transition state for F penetration into the Mo(100) surface, 1.3 F atoms/nm², between its most stable site up to 2.15 Å deep and that 2.15 to 4.3 Å deep
functional: rev-vdW-DF2
maximum host-atom displacement: 0.45 Å
E_strain(host): 2.35 eV

N_ad on NiAl(110) (mixed Al/Ni termination), the most weakly bound atom of an adsorbed layer of 10.0 N atoms/nm² (7 per cell), with the others left on the surface, most stable site
functional: rev-vdW-DF2
remark: the layer reconstructs the surface, and other reconstructions may be lower; metastable, as a structure with a displaced host atom lies over 1 eV lower
maximum host displacement Δr_max due to all N atoms in the cell: 2.20 Å
total strain energy of the substrate in the simulation cell, arising from all its N atoms: 6.30 eV

transition state for C penetration into the W(100) surface, 1.2 C atoms/nm², between its most stable site on the surface and that up to 2.15 Å deep
functional: rev-vdW-DF2
maximum host-atom displacement: 0.99 Å
E_strain(host): 1.66 eV

F penetration TS at ScSi(010) (Sc-terminated), axes c < a < b, the most weakly bound atom of an adsorbed layer of 5.2 F atoms/nm² (3 per cell), with the others left on the surface, between its most stable site up to 2.15 Å deep and that 2.15 to 4.3 Å deep
functional: rev-vdW-DF2
maximum host displacement Δr_max due to all F atoms in the cell: 1.23 Å
total strain energy of the substrate in the simulation cell, arising from all its F atoms: 2.64 eV

Si-terminated C49-TiSi2(021) slab with F in a subsurface interstitial position, axes a < c < b, the most weakly bound atom of an adsorbed layer of 9.8 F atoms/nm² (8 per cell), with the others left on the surface, most stable site 2.37 to 4.73 Å deep
functional: rev-vdW-DF2
remark: the real surface would probably be partly covered by its own adatoms
maximum host displacement Δr_max due to all F atoms in the cell: 1.56 Å
total strain energy of the substrate in the simulation cell, arising from all its F atoms: 4.51 eV

Si/Ti-terminated TiSi(210) with H in a subsurface interstitial position, axes b < c < a, 1.0 H atoms/nm², most stable site 2.15 to 4.3 Å deep
functional: rev-vdW-DF2
maximum host-atom displacement: 0.08 Å
E_strain(host): 0.08 eV

subsurface sulfur occupying an interstitial position in Ru(10-11), 1.5 S atoms/nm², most stable site 2.15 to 4.3 Å deep
functional: rev-vdW-DF2
remark: a host atom moved far off its site
maximum host-atom displacement: 1.49 Å
E_strain(host): 4.01 eV

subsurface interstitial F under the Co/Si-terminated CoSi2(110) surface, 1.2 F atoms/nm², most stable site 2.15 to 4.3 Å deep
functional: rev-vdW-DF2
maximum host-atom displacement: 0.74 Å
E_strain(host): 2.22 eV